Simulation summary

| crystal | system | theory | remark | shortest bond length Au-Au [Å] | longest bond length Au-Au [Å] | bond length Au-N (to the adsorbate) [Å] |
|---|---|---|---|---|---|---|
| bare (111)-oriented gold surface | surface Au atom (bonded to 9 Au, and to N of the adsorbate; 0.2 Å above the adsorbate-free surface's top heavy atom; one of 2 alike) beside the adsorbed product of the step SiMe3(NMe2) → SiMe3* + NMe2*, coverage 0.86 per nm² | r2SCAN+rVV10 | the real surface's full reconstruction is left out; the product may have lower forms | 2.89 | 3.10 | 2.27 |